{"compound": "hexagonal Hf₄BiAsP₂", "space_group": "P-6m2", "system": "Ti_Hf (3-fold site), site fraction 1/16", "method": "PET-OMat-S (machine-learned potential)", "substitution energy [eV]": 0.07}
{"compound": "tetragonal Ta₃Ru₄Al", "space_group": "P4/mmm", "method": "optB86b-vdW", "density of states within about 0.4 eV of the Fermi level [states/eV per atom]": 0.591}
{"compound": "rhombohedral HgInPSe (11-20) surface", "space_group": "R3m", "system": "8.4 Å slab", "method": "hybrid DFT (HSE06)", "ionization energy [eV]": 5.85}
{"compound": "orthorhombic BeZnS₂ (010) surface", "space_group": "Pmc2₁", "system": "12.5 Å slab", "method": "hybrid DFT (HSE06)", "surface energy [J/m2]": 0.53}
{"compound": "WIr₃Co₂", "system": "(110) film, ca. 8 Å thick, in the ordered crystal's own setting", "method": "hybrid DFT (HSE06)", "net magnetic moment [μB/atom]": 0.81}
{"compound": "tetragonal TiW₇", "space_group": "P4/mmm", "system": "neutral V_Ti, supercell size: 32 atoms", "method": "DFT-PBEsol", "density of states within about 0.4 eV of the Fermi level [states/eV per atom]": 0.551}
{"compound": "monoclinic Rb₂SrZn₂S₄", "space_group": "C2/m", "method": "DFT (r2SCAN)", "mean electron effective mass [m_e]": 0.30}
{"compound": "rhombohedral Au₂Ag₂In", "space_group": "R3m", "system": "neutral V_Ag (next to 9 Ag and 3 In), relative to the pure elements, supercell of 35 atoms", "method": "DFT-PBEsol", "formation energy [eV]": 0.75}
{"compound": "trigonal Hf₃S₄Te₂", "space_group": "P3m1", "method": "r2SCAN+D3(BJ)", "lattice constant a [Å]": 3.730, "lattice constant c [Å]": 18.67}
{"compound": "orthorhombic Ba₃Ag₅ (010) surface", "space_group": "Cmcm", "system": "11.6 Å slab", "method": "DFT (r2SCAN)", "theoretical band gap [eV]": 0.00}
{"compound": "monoclinic Li₈TeSe₃O₁₆", "space_group": "P2", "method": "DD-PBE0", "theoretical band gap [eV]": 4.89}
{"compound": "orthorhombic Mg₂Ag₃PdZn₂", "space_group": "Fmmm", "method": "PET-OMat-S (machine-learned potential)", "volume [Å³/atom]": 16.7}
{"compound": "rhombohedral YSc₆InN₈", "space_group": "R3m", "system": "neutral V_N (site 1 of 8), supercell size: 48 atoms", "method": "DFT-PBEsol", "theoretical widest gap near the Fermi level [eV]": 0.323, "theoretical gap between filled and empty levels [eV]": 0.000}
{"compound": "monoclinic BaAgSbSe₃ (010) surface", "space_group": "P2₁/m", "system": "4.2 Å slab", "method": "optB88-vdW", "ionization energy [eV]": 4.67}
{"compound": "monoclinic Ti₅Te₈", "space_group": "C2/m", "system": "neutral Tiᵢ, supercell size: 26 atoms, chemical potential limit: Te-rich", "method": "mBEEF", "remark": "doubtful: it includes the strain energy of another functional's geometry", "formation energy [eV]": 1.51}
{"compound": "hexagonal TiBiSe₂", "space_group": "P-6m2", "method": "DFT-PBEsol", "remark": "without LO-TO splitting", "highest zone-center phonon frequency [cm-1]": 346}
{"compound": "trigonal Ga₄B₂As₅Sb", "space_group": "P3m1", "system": "neutral V_B (site 1 of 2), supercell size: 36 atoms", "method": "DFT (r2SCAN)", "mean outward shift of the defect site's first shell of neighbours [Å]": 0.156, "largest shift of a host atom [Å]": 0.297}
{"compound": "rhombohedral HfTaNb₂C₄", "space_group": "R3m", "method": "DFT-PBEsol", "density of states within about 0.4 eV of the Fermi level [states/eV per atom]": 0.311}
{"compound": "Bi₅Sb₇", "system": "(010) film, approximately 13 Å in thickness, {11-20}-oriented with respect to the parent hexagonal axes", "method": "DFT (r2SCAN)", "electron affinity [eV]": 4.12}
{"compound": "rhombohedral Pd₂CuIn₄", "space_group": "R-3m", "system": "neutral Cu_Pd, relative to the pure elements, supercell of 28 atoms", "method": "hybrid DFT (HSE06)", "remark": "doubtful: it includes the strain energy of another functional's geometry", "formation energy [eV]": 1.23}
{"compound": "tetragonal RbAuS₂", "space_group": "P4/mbm", "method": "r2SCAN+rVV10", "volume [Å³/atom]": 25.9}
{"compound": "trigonal VHf₃TaS₁₀", "space_group": "P3m1", "system": "neutral vanadium-on-Hf antisite defect (site 1 of 3), supercell size: 45 atoms", "method": "r2SCAN+D3(BJ)", "remark": "doubtful", "net spin moment of the cell [μB]": 5.145}
{"compound": "VIr3", "space_group": "Pm-3m", "system": "Mn substituting for Ir, 1 in 24", "method": "DFT-PBEsol", "density of states within about 0.4 eV of the Fermi level [states/eV per atom]": 0.665, "spin polarisation near the Fermi level [%]": -5.82, "net spin moment of the cell [μB]": 1.483, "largest spin moment on one atom [μB]": 1.788}
{"compound": "Ca2RuSi2", "space_group": "C2/m", "system": "Ge substituting for Si (3-fold site), 1 in 12", "method": "DFT (r2SCAN)", "density of states within about 0.4 eV of the Fermi level [states/eV per atom]": 0.493}